ScSbS in No. 129 was studied in HSE (remark: doubtful), where its theoretical energy gap equals 0.45 eV.
Within r²SCAN, germanium-site gallium (Ga_Ge) in IrCoGe₂ in No. 225 (substitution level 1/16) is found to have a density of states within about 0.4 eV of the Fermi energy of 0.312 states/eV per atom, a spin polarisation near the Fermi level of 22.09 %, a total magnetization of the cell of 13.51 Bohr magnetons and a largest single-site spin moment (m_max) of 1.516 Bohr magnetons.
The (11-20) surface of Cd2Zn3S3Se2 in R3m (8.0 Å film) was studied in HSE, where its ionisation energy equals 6.48 eV.
Within optB88-vdW, a thin (001)-oriented layer of LaPtGa₂ (thickness: approx. 9 Å, indexing: ordered cell, substitution: Al for outermost Ga) is found to have a density of states within about 0.2 eV of the Fermi energy of 0.939 states/eV per atom.
Within HSE12s, Cs₂PdS₂ in No. 71 is found to have a theoretical direct band gap of 2.764 eV.
Within GGA-PBEsol, titanium-site magnesium (Mg_Ti) in C54 TiSi₂ (6.25% Mg-doped) is found to have a density of states within about 0.4 eV of the Fermi energy of 0.356 states/eV per atom.
The (010) face of MnFe₅Co₂ in No. 35 (7.9 Å thin film) was studied in GGA-PBEsol (remark: doubtful), where its workfunction equals 4.98 eV.
Antimony-site cadmium (Cd_Sb) in Mn₂Pd₄SnSb in No. 166 (substitution level 1/4) was studied in r2SCAN+rVV10, where its substitutional energy equals -0.10 eV.
NaAg₃ZrSeS₃ in No. 160 was studied in HSE, where its theoretical energy gap equals 2.27 eV.
As measured, ZrSSe (P-3m1) has a band gap of 1.46 eV (single crystal, n-type, approximate). Within rVV10, ZrSSe in P3m1 is found to have a theoretical widest gap in the density of states around EF of 0.246 eV and a theoretical E_LUMO − E_HOMO of 0.246 eV.
Within PBEsol+SOC, Pt₅Ni in No. 6 is found to have a density of states within about 0.4 eV of the Fermi energy of 1.567 states/eV per atom, a largest single-site spin moment (m_max) of 0.673 Bohr magnetons and a largest orbital moment magnitude on any atom of 0.046 Bohr magnetons.
Germanium-site silicon (Si_Ge) in CrRuFeGe in No. 160 (substitution level 1/8) was studied in GGA-PBEsol, where its a-axis lattice constant equals 4.096 Å, its c-axis length equals 9.999 Å, its mean dopant–neighbour distance over the 8 closest atoms equals 2.476 Å and its change in cell volume per atom equals -0.572 %.
AgAlSiSe₄ in No. 82 was studied in HSE, where its formation enthalpy equals -0.66 eV per atom.
Within SG4, a neutral hydrogen interstitial defect (Hᵢ) in BaAg₁₀Zn₂ in No. 2 (pure-element reservoirs, 26-atom supercell) (remark: doubtful: it includes the strain energy of another functional's geometry) is found to have an energy of formation of 0.09 eV.
The (110) face of LaYCu₂ in No. 225 (12.4 Å thin film) was studied in r²SCAN, where its specific surface energy equals 0.97 J/m^2.
Ca2Tl2S2BrCl in Pm was studied in vdW-DF-C09 (remark: doubtful: it includes the strain energy of another functional's geometry), where its mixing enthalpy with respect to R3m CaTlSCl and R3m CaTlSBr equals 1.168 meV per atom.